rhombohedral CsBaBi$_2$Nb$_3$O$_{12}$ in R32, No. 155 by DFT (PBEsol) -> net magnetic moment 0.0 μB per atom